First-principles data

PBEsol ΔSCF on r2SCAN+rVV10 geometries predicts that a surface Ru atom (bonded to 6 Al and 4 Ru, and to C of the adsorbate; level with the adsorbate-free surface's top heavy atom) beside intact adsorbed COS on bare RuAl(110) (coverage 1.00 per nm²) (remark: its lab check passed, but had no case like this; at best metastable, as a reacted form is lower) has a core-level Ru 3d5/2 binding-energy shift (relative to the substrate's own line) of 0.22 eV.

transition-state theory on rev-vdW-DF2//r2SCAN+rVV10 predicts that the reaction HfCpCl3 → C5H4Cl3Hf* + H* (by C-H scission; HfCpCl3 = trichloro(cyclopentadienyl)hafnium) at a full inhibitor layer of bis(dimethylamino)dimethylsilane (bound by SiMe2(NMe2)2 → SiC6H17N2* + ½ H2; 1.9 per nm²) on clean (0001) surface of ruthenium (1.57 nm² supercell, gas pressure 10 Pa) (remark: not checked against measurements; the inhibitors move aside, over an unknown barrier; with estimated vibrations) has a Arrhenius activation energy of the reaction from the adsorbed state (250 °C) of 1.17 eV, a log10 of the rate constant of the reaction from the adsorbed state in s⁻¹ (250 °C) of 0.8, a log10 of the reverse rate constant in s⁻¹ (250 °C) of -0.7 and a log10 of the reaction probability per collision (250 °C) of -13.1.

r2SCAN predicts that Ge dangling bond back-bonded to two Ge and one O near the SiO2/Ge(001) interface (0.6 angstroms inside the germanium from interface 1) (remark: one site in one model; shallow levels aren't counted) has a stable charge across the gap of Ge of -1 e.

HSE06-D3//r2SCAN+rVV10 predicts that atomic F adsorbed on fluorinated bixbyite In2O3(111), with 10.1 F per nm² (coverage 0.56 per nm²) (remark: not checked against measurements; the gap nearly closes, so it's sensitive to the cell and method; one of several forms of this termination; a bond of the surface opens) has an adsorption energy (negative if bound) of -1.33 eV and an adsorption energy (against half a free F2 molecule) of -0.55 eV.

HSE06 on r2SCAN geometries gives an O atom (bonded to 3 Ga; to 4 Ga without the defect; 3.61 Å from the defect) at interstitial H (charge +1; as a hydroxyl; nearest metals Ga at 2.4 Å, Ga at 2.6 Å, Ga at 2.6 Å, Ga at 3.1 Å and Ga at 3.4 Å) in non-crystalline Ga2O3 (remark: such values missed their lab check; a learned potential made the glass; includes a lasting rearrangement of the glass) a quadrupole coupling C_Q of ¹⁷O of 5.95 MHz.

HSE06 on r2SCAN geometries gives an O atom (bonded to 1 Ga and 3 Zn; 2.83 Å from the defect) at an O vacancy (charge 0; the missing O was bonded to 1 Ga and 2 Zn; nearest metals Ga at 1.6 Å, Zn at 1.6 Å, Zn at 1.7 Å, Zn at 3.2 Å and Ga at 3.3 Å) in amorphous Ga-Zn-O with Ga:Zn = 1:5 (remark: such values missed their lab check; a learned potential made the glass) a quadrupole coupling C_Q of ¹⁷O of -1.80 MHz.

PBEsol predicts that Ir4 cluster adsorbed on the bare WC(0001) surface with W termination (best structure from the search, no reaction with the substrate) (remark: the same calculation in r2SCAN+rVV10 missed its lab check; a larger cell may hold a lower, longer shape) has a binding energy per atom against isolated adatoms (positive if bound) of 0.25 eV, an energy to detach one atom as an isolated adatom of 0.37 eV, an energy per atom relative to the bulk metal of 0.02 eV, a binding energy per atom against free atoms (positive if bound) of 8.36 eV and an energy to split into adsorbed clusters of 2 and 2 atoms of 0.92 eV.

HSE06 on r2SCAN geometries gives an O atom (bonded to 2 In, 1 Ga and 1 Zn; 2.77 Å from the defect) at an O vacancy (charge 0; the missing O was bonded to 3 In and 1 Ga; nearest metals Ga at 1.6 Å, In at 1.8 Å, In at 2.4 Å, In at 2.7 Å and In at 3.4 Å) in amorphous In-Ga-Zn oxide (In:Ga:Zn = 3:1:1) (remark: such values missed their lab check; a learned potential made the glass) a quadrupole coupling C_Q of ¹⁷O of 1.44 MHz.

r2SCAN+rVV10 with HSE06 band edges gives a carbon atom occupying an indium lattice site in InP (at the chemical-potential limit giving the lowest formation energy, Δμ(C) = 0 eV, Δμ(In) = -0.71 eV (elemental references)) (remark: not checked against measurements) a formation energy with Fermi level at valence band top (charge +1) of 3.41 eV, a formation energy with Fermi level at valence band top (charge 0) of 4.28 eV, a formation energy with Fermi level at valence band top (charge -1) of 5.53 eV, a formation energy with Fermi level at valence band top (charge -2) of 7.34 eV, a formation energy with Fermi level at valence band top (charge -3) of 9.26 eV and a formation energy with Fermi level in mid gap of 4.11 eV.

r2SCAN+rVV10 gives the etch step HCl(g) → Cl (on 4 Ni) + H (on 2 Ni) (HCl breaking its H-Cl bond) on bare nickel (100) facet (surface unit cell of 0.96 nm²) (remark: not checked against measurements) a reaction energy (from the separated reactants to the product) of -2.57 eV.

r2SCAN gives an O atom (bonded to 2 In and 2 Zn; 3.30 Å from the defect) (the higher in coupling of 2 such) at interstitial H (charge -1; as a hydroxyl; nearest metals In at 2.3 Å, In at 2.7 Å, Zn at 2.8 Å, In at 2.8 Å and Zn at 3.0 Å) in amorphous In-Zn oxide (In:Zn = 1:1) (remark: such values missed their lab check; a learned potential made the glass; it may ionize in a larger cell; metals trap two of the electrons, and in HSE06 such forms are almost never as stable as charge +1; includes a lasting rearrangement of the glass) a quadrupole coupling C_Q of ¹⁷O of 2.38 MHz and a field-gradient asymmetry η of 0.54.

transition-state theory on HSE06-D3(BJ)//r2SCAN+rVV10 predicts that the reaction Mo(C6H6)2 → Mo(C6H6)* + C6H6 at a full inhibitor layer of aniline (bound by aniline + OH* → C6H6N* + H2O; 4.5 per nm²) on amorphous Al2O3 surface bearing 7.2 OH groups per nm² (1.11 nm² supercell, gas pressure 10 Pa) (remark: not checked against measurements; a structure isn't fully relaxed; a surface atom is drawn up, over an unknown barrier; from a constrained structure, not a true saddle; one patch of a glass that a learned potential made; the slab has a lower form; with estimated vibrations) has a log10 of the rate constant of the reaction from the adsorbed state in s⁻¹ (250 °C) of -81.7.

ωB97M-V//ωB97X-D3(BJ) predicts that gaseous MoFCl2⁻ (anion of: dichlorofluoromolybdenum) has a ground-state spin multiplicity of 5.

r2SCAN predicts that an In atom (neighbours O at 2.05, 2.06, 2.07 and 2.11 Å; nearest metal Ga at 2.89 Å; 2.97 Å from the defect) at an O vacancy (charge +2; the missing O was bonded to 2 In and 2 Zn; nearest metals Zn at 1.9 Å, Zn at 2.3 Å, In at 2.3 Å, In at 3.0 Å and Zn at 3.3 Å) in InGaZnO4 (amorphous, low density, 4.75 g/cm³) (remark: not checked against measurements; a learned potential made the glass; the structure isn't a minimum in HSE06; includes a lasting rearrangement of the glass; without the cell's charged background, about 0.2 eV higher per unit of positive charge; with the core hole its sign may differ) has an initial-state In 1s binding-energy shift (relative to its element's mean in the defect-free film) of 0.06 eV and an initial-state In 1s binding-energy shift (relative to the same atom without the defect) of 0.47 eV.

r2SCAN+rVV10 predicts that one Cd adatom on unsupported graphene with a double vacancy whose 4 dangling bonds are each capped by one H (relaxed adsorption geometry) (remark: this method missed its lab check) has a distance from the sheet's mid-plane of 3.31 Å.

rev-vdW-DF2 gives orthorhombic Pd3B in Pnma (remark: not checked against measurements; counts from a falsely ferromagnetic state of an element) an energy of formation of -0.26 eV per atom.

r2SCAN-D4//ωB97X-D3(BJ) gives the gas-phase dissociation BH2(SiMe3) → BH2 + SiMe3 (remark: not checked against measurements) a bond dissociation energy at 0 K of 3.44 eV.

ωB97M-V//ωB97X-D3(BJ) predicts that Cl-atom loss on electron ionization of gaseous NbOCl3 (products: NbOCl2⁺ + Cl + 2 e⁻) (remark: not checked against measurements) has a thermochemical threshold energy at 0 K of 13.13 eV.

one-shot HSE06 on r2SCAN+rVV10 orbitals and geometries predicts that an isolated slab with 6 metal-atom layers built from bulk P21/c HfO2 in the (100) orientation (each surface carrying 2 added NH3 per 27 Å²) (remark: not checked against measurements; the lowest empty level may be a vacuum state; sensitive to the arrangement of H; the k-mesh can miss a band edge) has an electron affinity (mean of both faces) of 0.56 eV and a theoretical band gap (counting any surface states) of 4.68 eV.

PBEsol gives isolated Ir_ad on Rh(111) (biaxial tension, ε = 3%) (remark: functionals disagree on its spin) a distance to the nearest Rh atom (at the easiest hop's saddle) of 2.35 Å, a height above the clean surface's outermost atom (at the easiest hop's saddle) of 1.72 Å, a Bader charge (at the easiest hop's saddle) of -0.14 e and a magnitude of its Hirshfeld spin moment (at the easiest hop's saddle) of 0.53 μB.

RPBE+D4 gives Mo(110) under a methylated silica monolayer that faces it with 4 hydroxyl groups per Si8O12 cell (as a model for low-κ dielectrics) (remark: not checked against measurements; an idealized interface; its dispersion energy is unsure) a work of adhesion of 0.421 J/m².

RPBE//r2SCAN+rVV10 gives a neutral In atom on Ga's site in H/GaN(000-1) (H-covered to 0.75 monolayer, 1.05 nm² periodic surface cell) (remark: r2SCAN+rVV10 missed its lab check) a segregation energy from the sixth atomic layer to the second atomic layer (negative if favourable) of -0.06 eV and a segregation energy from the sixth atomic layer to the fourth atomic layer (negative if favourable) of -0.05 eV.

r2SCAN+rVV10 gives an individual Ni atom on the (111) surface of Al (remark: this method missed its lab check on metal adatoms) an adsorption energy from the free atom (negative if bound) of -3.861 eV.

LAK + Boltzmann transport with a constant mean free path gives L21 Ru2NbAl (geometry optimized at the r²SCAN level) (remark: the same calculation in r2SCAN missed its lab check; its Fermi surface is small, so slight doping could change this greatly; it has a gap, or nearly one, in some functional, so may be no metal) an apparent carrier density from the size of the mean Hall coefficient at 295 K of 0.0665 ×10²² cm⁻³ and a Hall mobility at 295 K per nm of mean free path of 2.06 cm²/(V s).